DFT results

## ordered Al0.75In0.25P [P-43m, No. 215]
GFN1-xTB (tight binding) results
shear modulus (Hill average): 29.83 GPa
Young's modulus (Hill average): 78.28 GPa
energy of mixing from AlP and InP in the F-43m structure: -133.0 meV/atom
Poisson's ratio (Hill average): 0.312
Vickers hardness (empirical estimate): 4.504 GPa
longitudinal speed of sound in a polycrystal: 6.104 km/s

## MgZnSiO4 [Imma]
rigid-ion Morse (force field) results
shear modulus (Hill average): 102.8 GPa
Young's modulus (Hill average): 261.1 GPa
Poisson's ratio (Hill average): 0.270
longitudinal speed of sound in a polycrystal: 8.493 km/s
transverse speed of sound in a polycrystal: 4.766 km/s
elastic Debye temperature: 744.8 K

## Nb2SC [Imm2]
PET-MAD-S 1.6 (machine-learned potential) results
shear modulus (Hill average): 129.2 GPa
Young's modulus (Hill average): 317.5 GPa

## DyLaCdZn [F-43m, No. 216]
SevenNet-l3i5 (machine-learned potential) results
shear modulus (Hill average): 17.64 GPa
Young's modulus (Hill average): 47.54 GPa
elastic constant C11: 67.23 GPa
elastic constant C12: 44.17 GPa
elastic constant C44: 23.46 GPa
Poisson's ratio (Hill average): 0.347